Computed values

| Compound | System | Functional | Remark | ¹⁷O C_Q [MHz] | Asymmetry ηQ of the quadrupole coupling tensor |
|---|---|---|---|---|---|
| a-InGaZnO4 at a low density of 5.24 g/cm³ | O atom (bonded to 1 In and 2 Zn; 3.82 Å from the defect) at interstitial H (charge +1; as a hydroxyl; nearest metals Zn at 2.5 Å, Zn at 2.6 Å, Zn at 2.6 Å, In at 2.7 Å and In at 3.2 Å) | r²SCAN | such values missed their lab check; a learned potential made the glass; includes a lasting rearrangement of the glass | 4.94 | 0.29 |